We ran optB88-vdW//rev-vdW-DF2 on Al(C2H5)2I* dissociation into Al(C2H5)I* and C2H5* on the Al/Sc-terminated Al3Sc(111) surface (remark: the same calculation in rev-vdW-DF2 missed its lab check; an adsorbate has partly split) and found that its activation energy from the adsorbed reactant is 0.70 eV.

We ran RPBE//rev-vdW-DF2 on the reaction Ru(C2H5)Cp(CO)2* → Ru(C2H5)Cp(CO)* + CO* on Ru(10-11) (remark: the saddle is mainly another motion than the bond's breaking) and found that its activation energy from the adsorbed reactant is 0.13 eV and its transition-state energy relative to the gas-phase reactant is -0.55 eV.

When the reaction SiCl3OC(CH3)(CHC(CH3)(O))* → acac* + SiCl3* on Si-terminated PtSi(011) (axes b < a < c) (acac: acetylacetonate) is calculated with rev-vdW-DF2 (remark: this method missed its lab check; a lower, chelated state may have been missed; only an estimate, as no saddle converged), the activation energy from the adsorbed reactant is 1.31 eV.

We ran optB88-vdW//rev-vdW-DF2 on splitting of chemisorbed AlHI into adsorbed AlH and an iodine adatom on Al-terminated θ-CuAl2(001) (remark: the same calculation in rev-vdW-DF2 missed its lab check) and found that its activation energy from the adsorbed reactant is 0.15 eV.

We ran r2SCAN+rVV10//rev-vdW-DF2 on Rh(CF3C(O)CC(CF3)O)* → Rh* + CF3C(O)CC(CF3)O* on Rh(211) (remark: the same calculation in rev-vdW-DF2 missed its lab check; an earlier saddle may be higher; the slab's lower magnetic state isn't used) and found that its activation energy from the adsorbed reactant is 0.50 eV.

We ran r2SCAN+rVV10//rev-vdW-DF2 on the reaction MoO2Cl2* → MoO2Cl* + Cl* on Mo(110) precovered with 23.2 B per nm² (1.12 nm² cell) (remark: the same calculation in rev-vdW-DF2 missed its lab check on clean surfaces' barriers) and found that its activation energy from the adsorbed reactant is 0.58 eV, its transition-state energy relative to the gas-phase reactant is -1.34 eV and its ΔΔE_TS (covered − clean, each vs. gas phase) is 3.71 eV.

We ran RPBE//rev-vdW-DF2 on SiI* dissociation to I* + Si* over Si-terminated CoSi2(111) and found that its activation energy from the adsorbed reactant is 0.72 eV.

When Ti(NH2)Br3* → Ti(NH)Br3* + H* on N/Ti-terminated TiN(100) is calculated with rev-vdW-DF2 (remark: this method missed its lab check), the activation energy from the adsorbed reactant is 1.33 eV.